Calculated properties

formula; symmetry; method; calculated minimum direct energy gap [eV]
LiZnSb; F-43m; HSE06 hybrid DFT; 1.57